Simulation summary

Task: estimate the PBE result for Ir3 Pt1 Ru2 Si3 [Amm2, No. 38] (remark: doubtful: it includes the strain energy of another functional's geometry).
Answer: E$_f$ -0.29 eV/atom

Task: estimate the SevenNet-l3i5 (machine-learned potential) result for NiAuCu2Sn4 [P3m1].
Answer: V/N 19.7 Å³/atom

Task: estimate the PBE result for MoNbN2 [P-6m2].
Answer: N(E) within ~0.2 eV of E$_F$ 0.437 states/eV per atom and mean carrier speed at the Fermi energy 4.097 10⁵ m/s

Task: estimate the PBE0@PBE result for Cl3 Cs1 Pb1 [Pnma, No. 62].
Answer: computed bandgap 4.93 eV

Q: What does PBEsol give for Pb2 S1 Se1 [P4/mmm, No. 123] (+2% uniaxial deformation along [001])?
A: The lowest zone-center optical phonon frequency (negative if imaginary) is -49.96 cm-1.

Task: estimate the PBE result for an atomically thin sheet of C (ΔL/L$_0$ = +2% along the in-plane direction orthogonal to a shortest lattice vector, other dimensions clamped) (remark: without LO-TO splitting).
Answer: ω$_{max}$(Γ) 1513 cm-1

Q: What does PBE+D3(BJ) give for Mo1 S1 Se1 [P-3m1, No. 164]?
A: The low-frequency dielectric constant is 13.9.

Task: estimate the PBEsol result for Al1 Ga1 Mg2 O8 Sc2 [Pm, No. 6] (remark: doubtful).
Answer: hole effective mass m$_h$* harmonically averaged over directions 2.215 m0

Q: What does PBEsol give for Ba2ZrSnO6 [Fm-3m]?
A: The bulk modulus B is 159 GPa.

Q: What does PBEsol give for TaNb3As2Bi2 [Cm] (-4.5% biaxial strain in the (010) plane, other dimensions held)?
A: The energy difference ΔE with respect to the unstrained lattice is 87.92 meV per atom and the half-trace of the in-plane stress tensor (compression negative) is -17.61 GPa.

Task: estimate the Tersoff (force field) result for Ge3 Si1 [P3m1, No. 156] ((0001) biaxial strain, ε = -0.75%).
Answer: V/N 21.7 Å³/atom

Q: What does PET-OMAD-S (machine-learned potential) give for As1 Ga1?
A: The E$_f$ is -0.31 eV/atom.
In experiments on it, the formation enthalpy is -71 kJ/mol (298 K).

Q: What does PBEsol give for Ge1 Si3 [R3m, No. 160] ((0001) biaxial strain, ε = +2%)?
A: The strain perpendicular to the (0001) plane is -0.839 %.

Q: What does SevenNet-0 (machine-learned potential) give for C2 Co3 Fe3 Pb2 [Pmmm, No. 47] (+1.5% biaxial strain in (100), no Poisson relaxation)?
A: The energy difference ΔE with respect to the unstrained lattice is 5.214 meV per atom and the half-trace of the in-plane stress tensor (compression negative) is 4.414 GPa.

Q: What does r2SCAN give for Au1 Cu1 Sn2 [P3m1, No. 156] (-2% uniaxial deformation along [0001])?
A: The V/N is 20.6 Å³/atom.

Q: What does MACE-MPA-0 (machine-learned potential) give for O6 Pb2 Ti1 Zr1 [P4mm, No. 99] (remark: doubtful: it relaxed to a cell whose proportions differ from the given one's by over 8%)?
A: The V/N is 14.7 Å³/atom.